Calculated properties

With r²SCAN, we obtain for Co₅NiPt₄ in Pmmm, no. 47 an asymmetry parameter of the electric field gradient at Ni of 0.02. Calculations on Sc₂CoIr₅B₂ in P4/mbm, no. 127 with r²SCAN yield an asymmetry parameter of the electric field gradient at Sc of 0.18 and an EFG tensor eigenvalue V_zz for Co of -9.33 ×10²¹ V/m². Calculations on KPuTeCl₂ in Cmcm, no. 63 with r2SCAN+rVV10 yield an asymmetry parameter of the electric field gradient at Te of 0.31. Calculations on TaPt₂Zn₂ in Cmmm, no. 65 with r²SCAN yield an asymmetry parameter of the electric field gradient at Ta of 0.11, an EFG tensor eigenvalue V_zz for Pt of -12.0 ×10²¹ V/m² and an asymmetry parameter of the electric field gradient at Pt of 0.31. With r²SCAN, we obtain for HfAu₈Zn₂ in C2/m, no. 12 an asymmetry parameter of the electric field gradient at Hf of 0.27. With r²SCAN, we obtain for Cu₄Au₄Ga in I4/mmm, no. 139 an asymmetry parameter of the electric field gradient at Cu of 0.36, an EFG tensor eigenvalue V_zz for Au of 7.04 ×10²¹ V/m² and an asymmetry parameter of the electric field gradient at Au of 0.11. With r²SCAN, we obtain for HfNbPt₄ in C2/m, no. 12 an asymmetry parameter of the electric field gradient at Hf of 0.09. Calculations on Ni6RhPt3 in P21/m with r²SCAN yield an asymmetry parameter of the electric field gradient at Rh of 0.21. Calculations on PdPtAu₄ in Amm2, no. 38 with r²SCAN yield an asymmetry parameter of the electric field gradient at Pd of 0.01, an EFG tensor eigenvalue V_zz for Pt of -1.81 ×10²¹ V/m² and an asymmetry parameter of the electric field gradient at Pt of 0.74. With r²SCAN, we obtain for La₂MnIr₃As₄ in P4̄m2, no. 115 an asymmetry parameter of the electric field gradient at Mn of 0.21. Calculations on Ti₂MnNiPt₂Ga₂ in P4̄m2, no. 115 with r²SCAN yield an asymmetry parameter of the electric field gradient at Ti of 0.14 and an asymmetry parameter of the electric field gradient at Mn of 0.22. Calculations on Sc₃HfIr₂ in Pmc2₁, no. 26 with r²SCAN yield an asymmetry parameter of the electric field gradient at Hf of 0.50. With r²SCAN, we obtain for LaYAuSi₃ in Fmmm, no. 69 an asymmetry parameter of the electric field gradient at Y of 0.28. Calculations on NiPt in Cmcm, no. 63 with r²SCAN yield an asymmetry parameter of the electric field gradient at Ni of 0.71, an EFG tensor eigenvalue V_zz for Pt of -9.61 ×10²¹ V/m² and an asymmetry parameter of the electric field gradient at Pt of 0.08. Calculations on CaPtZnGe2 in I-4m2 with r²SCAN yield an asymmetry parameter of the electric field gradient at Ge of 0.24. With r²SCAN, we obtain for VCoPt₃ in C2/c, no. 15 an asymmetry parameter of the electric field gradient at V of 0.13.